When [WOF(OH)₂(H₂O)₂] (solvent: water) (distorted octahedral, doublet) is calculated with B3LYP-D4/C-PCM with no outer waters, the bond length d(W-F) is 1.982 angstrom, the length of the terminal W–oxo bond is 1.723 angstrom, the shortest W–O(hydroxide) distance is 1.947 angstrom, the max. tungsten–hydroxide bond length r(W–OH) is 1.967 angstrom, the minimum W–O(H2O) bond distance is 2.192 angstrom and the maximum W–O(water) bond length is 2.369 angstrom.